Computed values

## an isolated pair of neutral Sn and Os atoms, lowest electronic state found, spin-unrestricted
scalar-relativistic MP2 results
remark: unlike r2SCAN's
net number of unpaired spins at a separation of 2 Å: 0.00
net number of unpaired spins at a separation of 2.2 Å: 0.00

## chlorine interstitial defect in a-Ga-Zn-O, Ga/Zn = 5/1, site where it sits as a chloride ion in charge state -1, Cl bonded to two Ga atoms at 2.28 and 2.60 Å, EF at the CBM, relative to ½Cl2
HSE06 (relaxed in HSE06) results
remark: a learned potential made the glass; not checked against measurements; one site in one model
E^f (q = -1): -1.02 eV